Calculated properties

DFT-PBEsol predicts that a (100)-oriented MgSeO₃ surface (Pnma, orthorhombic) (d_slab = 8.8 Å) has a surface energy γ of 0.65 J m-2. DFT-PBEsol predicts that a (112̄0)-oriented MoRu₂Co surface (P6̄m2, hexagonal) (d_slab = 8.1 Å) has a computed band-gap energy of 0.00 eV. DFT (r2SCAN) predicts that a neutral Ga vacancy (site 2 of 2) in InGa3Al4As8 (C2) (32-atom cell) has a computed maximum bandgap in the neighbourhood of the Fermi energy of 0.908 eV and a computed energy gap between occupied and unoccupied states of 0.000 eV. DFT (r2SCAN) predicts that a (100)-oriented Sc₂Cr₂CSi₂ surface (C2/m, monoclinic) (d_slab = 8.5 Å) has a near-Fermi-level density of states (DOS, window half-width ≈ 0.2 eV) of 0.528 states/eV per atom, a spin polarization ratio near the Fermi energy of 4.08 % and a largest on-site spin moment of 3.073 μ_B. r2SCAN+rVV10 gives Cd incorporated on the Si sublattice in α-Pt₂Si (1 out of 8) (remark: doubtful: the cell's symmetry or starting geometry may have kept it from a lower structure) a near-Fermi-level density of states (DOS, window half-width ≈ 0.4 eV) of 0.341 states/eV per atom. PET-OMAD-S (machine-learned potential) predicts that MgHgCu₈P₄ (C2/m, monoclinic) has a G_VRH of 26.08 GPa, an E_VRH of 70.18 GPa, a highest Γ-point phonon frequency of the simulation cell of 395.6 1/cm, a ν (Hill average) of 0.346, a polycrystalline longitudinal sound velocity of 3.928 km s⁻¹ and a polycrystalline shear wave velocity of 1.907 km s⁻¹. hybrid DFT (HSE06) gives a (101̄0)-oriented Ti₃Ni₃GeSi₂ surface (P6̄2m, hexagonal) (d_slab = 5.3 Å) a near-Fermi-level density of states (DOS, window half-width ≈ 0.2 eV) of 0.478 states/eV per atom. BLYP gives a (100)-oriented ScNbSi surface (P4/nmm, tetragonal) (d_slab = 9.6 Å) a computed band-gap energy of 0.00 eV.